Calculated properties

r2SCAN+rVV10 with HSE06 band edges predicts that Nb₂O₅(001) [C2/c] on CaNb₂O₄(011) [Pbcm] has a valence band offset (Nb₂O₅ relative to CaNb₂O₄) of -3.12 eV and a conduction band offset (Nb₂O₅ relative to CaNb₂O₄) of -1.11 eV.
r2SCAN+rVV10 with HSE06 band edges predicts that Mg₂V₂O₇(001) [P-1] on Te(10-10) [P3₁21] has a valence band offset (Mg₂V₂O₇ relative to Te) of -3.55 eV and a conduction band offset (Mg₂V₂O₇ relative to Te) of 0.26 eV.